At the PET-OMat-S (machine-learned potential) level, a neutral Ge-on-Sn antisite (4-fold site) in Sn2GeSiO8 (space group I-4) (24-atom cell, from the pure elements) shows a formation enthalpy of 1.1 eV.
At the revPBE+D3(BJ) level, the neutral aluminum vacancy (site 3 of 3) in GaAl5N6 (space group R3) (48-atom cell, chemical potentials of the pure elements) (remark: doubtful: it includes the strain energy of another functional's geometry) shows a formation enthalpy of 9.4 eV.
At the rev-vdW-DF2 level, a neutral W vacancy in NbWS3Te (space group P3m1) (under +0.8% of biaxial strain in the (0001) plane (on the ordered crystal's own axes), 24-atom cell, from the pure elements) shows a formation enthalpy of 3.1 eV.
At the MACE-MPA-0 (machine-learned potential) level, a neutral Hf vacancy (site 1 of 4) in HfSSe (space group P3m1) (36-atom cell, from the pure elements) (remark: doubtful: it includes the strain energy of another functional's geometry) shows a formation enthalpy of 6.5 eV.
According to PET-OMat-S (machine-learned potential), the neutral platinum vacancy in NiAs-type platinum monobismuthide (space group P63/mmc) (32-atom host supercell, Pt-rich regime) has a formation enthalpy of 0.7 eV.
According to DFT (PBE), the neutral tin vacancy in a sheet of tin monoxide (36-atom host supercell, O-rich regime) has a formation enthalpy of 0.6 eV.
At the DFT (PBE) level, a neutral osmium antisite on the silicon site in FeSi-type osmium monosilicide (32-atom host supercell, Si-rich regime) shows a formation enthalpy of 4.0 eV.
At the DFT (PBEsol) level, a neutral arsenic antisite on the phosphorus site (site 3 of 3) in GaAl5P3As3 (space group P3m1) (48-atom cell, chemical potentials of the pure elements) shows a formation enthalpy of 0.3 eV.